1. the reaction Al(CH3)2ClF* → Al(CH3)ClF* + CH3* on Al-terminated D023-ZrAl3(110): harmonic transition-state theory on RPBE//rev-vdW-DF2 log₁₀ of the forward rate constant kf (s⁻¹) at 200 °C 0.1, log₁₀ of the forward rate constant kf (s⁻¹) at 300 °C 2.1, log₁₀ of the forward rate constant kf (s⁻¹) at 400 °C 3.5, log10 of the reverse rate coefficient in s⁻¹ per surface site at 300 °C, for unit coverages of the reacting species 1.1
2. Pt(CH2CHCH2)2 + HI → Pt(CH2CHCH2)I + CH3CHCH2 TS (protolysis, gas phase), step 2 of 2 on the singlet surface: ωB97X-D3(BJ) d(Pt–C) for the bond broken by the reaction 2.13 Å, Pt–C Mayer BO (bond cleaved in the reaction) 0.85, d(H–I) for the bond broken by the reaction 3.18 Å, H–I Mayer BO (bond cleaved in the reaction) 0.00, Pt–I distance (bond formed in the reaction) 2.61 Å, Mayer bond order of the Pt–I bond formed in the reaction 0.75